First-principles data

| compound | system | theory | remark | core-level Zn 2p binding-energy shift (relative to its element's mean in the defect-free film, lowest of 10 sites where that is Zn) [eV] | core-level Zn 2p binding-energy shift (relative to its element's mean in the defect-free film, highest of 10 sites where that is Zn) [eV] |
|---|---|---|---|---|---|
| a-InGaZnO$_{4}$ at a low density of 5.53 g/cm³ | metal with a share of the trapped electrons at an O vacancy holding one H (charge -1; with two electrons trapped on metals) | HSE06 ΔSCF on r2SCAN geometries | not checked against measurements; a learned potential made the glass; without the cell's charged background, about 0.2 eV higher per unit of positive charge; some sites may ionize in a larger cell; some sites aren't minima in HSE06; some sites include a lasting rearrangement of the glass; most sites are probably less stable than at charge +1 | -0.76 | 0.64 |